* Tl3NbSe4 (#217), temperature: 600, doping: 21: scattering in proportion to the density of states in r2SCAN thermopower at 600 K for electron doping of 10²¹ cm⁻³ in the DOS scattering model -173 μV K⁻¹, thermoelectric power for 10²¹ holes/cm³ at 600 K assuming a relaxation time inversely proportional to the density of states 81 μV K⁻¹